single Co adatom on the Mo(110) surface alloy with 25 at.% Bi in the outermost layer by PBEsol (remark: not checked against measurements; the adatom is metastable, as it's lower once it enters or rearranges the surface; functionals disagree on its spin; the added element's arrangement is assumed) → lowest hopping diffusion barrier 1.190 eV